Calculated properties

Crystal	Case	Functional	Remark	Result
wurtzite GaN with B on 8.33% of the cation sites	(0001) film at -1% biaxial strain, one quasi-random Ga44B4N48 cell, single domain	DFT-r2SCAN	the same calculation in r2SCAN+rVV10 missed its lab check	substrate-clamped piezoelectric constant d33,f in the out-of-plane direction 0.78 pm/V
vacancy-compensated Er-doped Pca2₁ Hf0.5Zr0.5O2, Er on 6.25% of cation sites and vacancies on 1.56% of O sites	(111) film, 0% biaxial strain, Hf15Zr15Er2O63 SQS cell, single domain, axis 1 = long axis, axis 3 ∥ P (fluorite reference)	DFT-PBEsol	not checked against measurements	substrate-clamped piezoelectric constant d33,f in the out-of-plane direction -1.75 pm/V
polar orthorhombic (Pca21) Hf0.5Zr0.5O2 with Ce on 12.5% of the cation sites	(111) film at 0% biaxial strain, one quasi-random Hf14Zr14Ce4O64 cell, single domain, axis 1 the long one and 3 along the polarization as counted from fluorite	DFT (LDA)	not checked against measurements	substrate-clamped piezoelectric constant d33,f in the out-of-plane direction -1.77 pm/V
polar orthorhombic Hf0.5Zr0.5O2 (S.G. 29, Pca21), 3.12% O site vacancies, uncompensated	(001) film, 0% biaxial strain, Hf16Zr16O62 SQS cell, single domain, axis 1 = long axis, axis 3 ∥ P (fluorite reference)	DFT (LDA)	not checked against measurements	substrate-clamped piezoelectric constant d33,f in the out-of-plane direction -5.76 pm/V
wurtzite AlN with Y on 8.33% of the cation sites	(0001) film at +2% biaxial strain, one quasi-random Al44Y4N48 cell, single domain	DFT-r2SCAN	the same calculation in r2SCAN+rVV10 missed its lab check	substrate-clamped piezoelectric constant d33,f in the out-of-plane direction 7.21 pm/V
vacancy-compensated Sr-doped Pca2₁ HfO2, Sr on 3.12% of cation sites and vacancies on 1.56% of O sites	(001) film, -2% biaxial strain, Hf31SrO63 SQS cell, single domain, axis 1 = long axis, axis 3 ∥ P (fluorite reference)	DFT-PBEsol	not checked against measurements	substrate-clamped piezoelectric constant d33,f in the out-of-plane direction -2.01 pm/V
vacancy-compensated Sr-doped Pca2₁ ZrO2, Sr on 3.12% of cation sites and vacancies on 1.56% of O sites	(001) film, +2% biaxial strain, Zr31SrO63 SQS cell, single domain, axis 1 = long axis, axis 3 ∥ P (fluorite reference)	DFT-PBEsol	not checked against measurements	substrate-clamped piezoelectric constant d33,f in the out-of-plane direction -6.60 pm/V
wurtzite GaN with Gd on 33.3% of the cation sites	(0001) film at -2% biaxial strain, one quasi-random Ga32Gd16N48 cell, single domain	DFT-r2SCAN	the same calculation in r2SCAN+rVV10 missed its lab check	substrate-clamped piezoelectric constant d33,f in the out-of-plane direction 3.78 pm/V
polar o-ZrO2 with 6.25% of the cations replaced by Ti	(001) film, +3% biaxial strain, Zr30Ti2O64 SQS cell, single domain, axis 1 = long axis, axis 3 ∥ P (fluorite reference)	DFT (LDA)	not checked against measurements	substrate-clamped piezoelectric constant d33,f in the out-of-plane direction -7.91 pm/V
wurtzite Al0.67Sc0.33N containing 16.7 at.% gallium relative to total cations	(0001) thin film under +2% biaxial strain, one quasirandom Al24Sc16Ga8N48 supercell, monodomain state	DFT (LDA)	the same calculation in r2SCAN+rVV10 missed its lab check	substrate-clamped piezoelectric constant d33,f in the out-of-plane direction 21.93 pm/V
polar orthorhombic (Pca2_1) ZrO2, Al on 6.25% of cation sites, compensating O vacancies on 1.56% of O sites, uncompensated O vacancies on 1.56% of O sites	fully relaxed, one Zr30Al2O62 special quasirandom structure (SQS), single-domain, x_1 along the long axis and x_3 along P, with P referenced to fluorite	DFT (LDA)	not checked against measurements	effective piezoelectric coefficient d33,f of a clamped film along c -3.65 pm/V
wurtzite GaN with Sc on 25% of the cation sites	(0001) film at -1% biaxial strain, one quasi-random Ga36Sc12N48 cell, single domain	DFT-r2SCAN	the same calculation in r2SCAN+rVV10 missed its lab check	substrate-clamped piezoelectric constant d33,f in the out-of-plane direction 3.98 pm/V
wurtzite AlN with zirconium substituted on 6.25% of cation sites and a compensating cation-vacancy concentration of 2.08% of cation sites	(0001) thin film under +3% biaxial strain, one quasirandom Al44Zr3N48 supercell, monodomain state	DFT-PBEsol	the same calculation in r2SCAN+rVV10 missed its lab check	substrate-clamped piezoelectric constant d33,f in the out-of-plane direction 14.35 pm/V
vacancy-compensated Ga-doped Pca2₁ Hf0.5Zr0.5O2, Ga on 12.5% of cation sites and vacancies on 3.12% of O sites	(111) film, 0% biaxial strain, Hf14Zr14Ga4O62 SQS cell, single domain, axis 1 = long axis, axis 3 ∥ P (fluorite reference)	DFT (LDA)	not checked against measurements	substrate-clamped piezoelectric constant d33,f in the out-of-plane direction -3.01 pm/V
polar orthorhombic (Pca21) ZrO2 with Al on 6.25% of the cation sites and Ta on 6.25% of the cation sites	(001) film, -2% biaxial strain, Zr28Al2Ta2O64 SQS cell, single domain, axis 1 = long axis, axis 3 ∥ P (fluorite reference)	r²SCAN+rVV10	not checked against measurements; functionals disagree widely	substrate-clamped piezoelectric constant d33,f in the out-of-plane direction -2.32 pm/V
polar orthorhombic (Pca21) Hf0.5Zr0.5O2 with Ge on 6.25% of the cation sites	(001) film at +1% biaxial strain, one quasi-random Hf15Zr15Ge2O64 cell, single domain, axis 1 the long one and 3 along the polarization as counted from fluorite	DFT-r2SCAN	not checked against measurements	substrate-clamped piezoelectric constant d33,f in the out-of-plane direction -6.12 pm/V
polar orthorhombic (Pca21) Hf0.5Zr0.5O2 with Ti on 6.25% of the cation sites	(111) film at -2% biaxial strain, one quasi-random Hf15Zr15Ti2O64 cell, single domain, axis 1 the long one and 3 along the polarization as counted from fluorite	DFT-PBEsol	not checked against measurements	substrate-clamped piezoelectric constant d33,f in the out-of-plane direction -2.54 pm/V
Al–Ti co-doped polar o-phase Hf0.5Zr0.5O2 (Pca2_1) with Al on 12.5% and Ti on 6.25% of cation sites, compensated by vacancies on 3.12% of O sites	fully relaxed, one Hf13Zr13Al4Ti2O62 special quasirandom structure (SQS), single-domain, x_1 along the long axis and x_3 along P, with P referenced to fluorite	DFT-r2SCAN	not checked against measurements; the polar phase is strongly distorted; a more distorted form of the stress-free polar phase is lower	effective piezoelectric coefficient d33,f of a clamped film along c -8.11 pm/V
Zn-Hf co-doped wurtzite AlN with 8.33% Zn and 8.33% Hf on the cation sites	(0001) thin film under -2% biaxial strain, one quasirandom Al40Zn4Hf4N48 supercell, monodomain state	DFT-r2SCAN	the same calculation in r2SCAN+rVV10 missed its lab check	substrate-clamped piezoelectric constant d33,f in the out-of-plane direction 3.60 pm/V
wurtzite Al0.75Sc0.25N containing 8.33 at.% yttrium relative to total cations	(0001) thin film under 0% biaxial strain, one quasirandom Al32Sc12Y4N48 supercell, monodomain state	DFT-PBEsol	the same calculation in r2SCAN+rVV10 missed its lab check	substrate-clamped piezoelectric constant d33,f in the out-of-plane direction 12.61 pm/V
wurtzite GaN containing 8.33 at.% scandium relative to total cations	(0001) thin film under +3% biaxial strain, one quasirandom Ga44Sc4N48 supercell, monodomain state	DFT (LDA)	the same calculation in r2SCAN+rVV10 missed its lab check	substrate-clamped piezoelectric constant d33,f in the out-of-plane direction 5.30 pm/V
Zn-Zr co-doped wurtzite AlN with 8.33% Zn and 8.33% Zr on the cation sites	(0001) thin film under 0% biaxial strain, one quasirandom Al40Zn4Zr4N48 supercell, monodomain state	DFT (LDA)	the same calculation in r2SCAN+rVV10 missed its lab check	substrate-clamped piezoelectric constant d33,f in the out-of-plane direction 6.28 pm/V
wurtzite AlN containing 8.33 at.% scandium relative to total cations	(0001) thin film under -3% biaxial strain, one quasirandom Al44Sc4N48 supercell, monodomain state	DFT-r2SCAN	not checked against measurements	substrate-clamped piezoelectric constant d33,f in the out-of-plane direction 2.56 pm/V
polar orthorhombic (Pca21) HfO2 with La on 6.25% of the cation sites and Ta on 6.25% of the cation sites	(001) film at +2% biaxial strain, one quasi-random Hf28La2Ta2O64 cell, single domain, axis 1 the long one and 3 along the polarization as counted from fluorite	DFT (LDA)	not checked against measurements	substrate-clamped piezoelectric constant d33,f in the out-of-plane direction -6.53 pm/V
wurtzite AlN containing 33.3 at.% lanthanum relative to total cations	(0001) thin film under -3% biaxial strain, one quasirandom Al32La16N48 supercell, monodomain state	DFT-PBEsol	the same calculation in r2SCAN+rVV10 missed its lab check; functionals disagree widely	substrate-clamped piezoelectric constant d33,f in the out-of-plane direction 2.43 pm/V
Mg-Si co-doped wurtzite GaN with 8.33% Mg and 8.33% Si on the cation sites	(0001) thin film under -2% biaxial strain, one quasirandom Ga40Mg4Si4N48 supercell, monodomain state	DFT-r2SCAN	the same calculation in r2SCAN+rVV10 missed its lab check	substrate-clamped piezoelectric constant d33,f in the out-of-plane direction 1.20 pm/V
polar orthorhombic (Pca21) ZrO2 with N on 3.12% of the anion sites and compensating vacancies on 1.56% of the O sites	monodomain (111) epilayer, biaxial strain ε∥ = +2%, Zr32O61N2 cell, longest lattice axis as 1, direction of P from the fluorite parent as 3	DFT-PBEsol	not checked against measurements	substrate-clamped piezoelectric constant d33,f in the out-of-plane direction 0.37 pm/V
wurtzite AlN containing 16.7 at.% indium relative to total cations	(0001) thin film under -3% biaxial strain, one quasirandom Al40In8N48 supercell, monodomain state	DFT-r2SCAN	the same calculation in r2SCAN+rVV10 missed its lab check	substrate-clamped piezoelectric constant d33,f in the out-of-plane direction 1.99 pm/V
polar orthorhombic (Pca21) HfO2 with Ca on 6.25% of the cation sites and compensating vacancies on 3.12% of the O sites	(001) film at 0% biaxial strain, one quasi-random Hf30Ca2O62 cell, single domain, axis 1 the long one and 3 along the polarization as counted from fluorite	r²SCAN+rVV10	not checked against measurements	substrate-clamped piezoelectric constant d33,f in the out-of-plane direction -3.08 pm/V
Zn-Ti co-doped wurtzite GaN with 16.7% Zn and 16.7% Ti on the cation sites	(0001) thin film under 0% biaxial strain, one quasirandom Ga32Zn8Ti8N48 supercell, monodomain state	DFT-PBEsol	the same calculation in r2SCAN+rVV10 missed its lab check	substrate-clamped piezoelectric constant d33,f in the out-of-plane direction 3.16 pm/V
vacancy-compensated La-doped Pca2₁ Hf0.5Zr0.5O2, La on 6.25% of cation sites and vacancies on 1.56% of O sites	(001) film, -1% biaxial strain, Hf15Zr15La2O63 SQS cell, single domain, axis 1 = long axis, axis 3 ∥ P (fluorite reference)	r²SCAN+rVV10	not checked against measurements	substrate-clamped piezoelectric constant d33,f in the out-of-plane direction -3.45 pm/V
Ca-Zr co-doped wurtzite AlN with 8.33% Ca and 8.33% Zr on the cation sites	(0001) thin film under -2% biaxial strain, one quasirandom Al40Ca4Zr4N48 supercell, monodomain state	DFT (LDA)	the same calculation in r2SCAN+rVV10 missed its lab check	substrate-clamped piezoelectric constant d33,f in the out-of-plane direction 4.38 pm/V